DFT results

compound & case & functional & remark & result \\
\hline
V_O in amorphous In-Ga-Zn-O (In:Ga:Zn = 4:2:3 at. ratio) & 168-atom sample no. 6 & HISS + transition-state theory with r2SCAN prefactors & a learned potential made the glass; not checked against measurements; corrected for the glass's own relaxation & log10 of the pre-exponential factor of the diffusion coefficient in cm²/s, q = +2, from 100 to 400 °C -0.8 \\
interstitial H in amorphous In-Ga oxide (In:Ga = 2:1) & 180-atom sample no. 6 & HISS + transition-state theory with r2SCAN prefactors & a learned potential made the glass; the activation energy is too high, to judge by measurements & log10 of the pre-exponential factor of the diffusion coefficient in cm²/s, q = +1, from 100 to 400 °C -1.0 \\
interstitial H in amorphous In-Ga-Zn oxide (In:Ga:Zn = 1:3:2) & 168-atom sample no. 5 & HSE06 (relaxed in HSE06) + transition-state theory with r2SCAN prefactors & a learned potential made the glass; the activation energy is too high, to judge by measurements & log10 of the pre-exponential factor of the diffusion coefficient in cm²/s, q = +1, from 100 to 400 °C -1.0 \\
H_i in low-density a-InGaZnO$_{4}$ (ρ = 4.75 g/cm³) & 168-atom sample no. 8 & HSE06 + transition-state theory with r2SCAN prefactors & a learned potential made the glass; the activation energy is too high, to judge by measurements & log10 of the pre-exponential factor of the diffusion coefficient in cm²/s, q = +1, from 100 to 400 °C -1.8 \\
hydrogen interstitial defect in amorphous In-Ga-Zn oxide of metal composition In:Ga:Zn = 2:1:1 & 171-atom sample no. 4 & HSE06 (relaxed in HSE06) + transition-state theory with r2SCAN prefactors & a learned potential made the glass; the activation energy is too high, to judge by measurements & log10 of the pre-exponential factor of the diffusion coefficient in cm²/s, q = +1, from 100 to 400 °C -2.7 \\
hydrogen interstitial defect in amorphous In-Ga-Zn oxide of metal composition In:Ga:Zn = 1:2:1 & 171-atom sample no. 1 & HSE06 (relaxed in HSE06) + transition-state theory with r2SCAN prefactors & a learned potential made the glass; the activation energy is too high, to judge by measurements & log10 of the pre-exponential factor of the diffusion coefficient in cm²/s, q = +1, from 100 to 400 °C -0.8 \\
hydrogen interstitial defect in a-Ga-Zn-O, Ga/Zn = 5/1 & 174-atom sample no. 6 & HISS + transition-state theory with r2SCAN prefactors & a learned potential made the glass; the activation energy is too high, to judge by measurements & log10 of the pre-exponential factor of the diffusion coefficient in cm²/s, q = +1, from 100 to 400 °C -0.7 \\
O vacancy in amorphous In–Ga–O with a cation ratio In:Ga of 3:1 & 180-atom sample no. 5 & DD-PBE0 + transition-state theory with r2SCAN prefactors & a learned potential made the glass; not checked against measurements; corrected for the glass's own relaxation & log10 of the pre-exponential factor of the diffusion coefficient in cm²/s, q = +2, from 100 to 400 °C -1.5 \\
hydrogen interstitial defect in a-Ga-Zn-O, Ga/Zn = 2/1 & 168-atom sample no. 1 & DD-PBE0 + transition-state theory with r2SCAN prefactors & a learned potential made the glass; the activation energy is too high, to judge by measurements & log10 of the pre-exponential factor of the diffusion coefficient in cm²/s, q = +1, from 100 to 400 °C -0.4 \\
hydrogen interstitial defect in a-In-Zn-O, In/Zn = 1/5 & 150-atom sample no. 2 & HSE06 + transition-state theory with r2SCAN prefactors & a learned potential made the glass; the activation energy is too high, to judge by measurements & log10 of the pre-exponential factor of the diffusion coefficient in cm²/s, q = +1, from 100 to 400 °C -1.0 \\
an O vacancy in amorphous In-Ga-Zn oxide (In:Ga:Zn = 2:1:2) & 161-atom sample no. 7 & HSE06 + transition-state theory with r2SCAN prefactors & a learned potential made the glass; not checked against measurements & log10 of the pre-exponential factor of the diffusion coefficient in cm²/s, q = +2, from 100 to 400 °C -0.7 \\
hydrogen interstitial defect in amorphous In-Ga-Zn oxide of metal composition In:Ga:Zn = 3:1:2 & 168-atom sample no. 5 & HSE06 (relaxed in HSE06) + transition-state theory with r2SCAN prefactors & a learned potential made the glass; the activation energy is too high, to judge by measurements & log10 of the pre-exponential factor of the diffusion coefficient in cm²/s, q = +1, from 100 to 400 °C -1.5 \\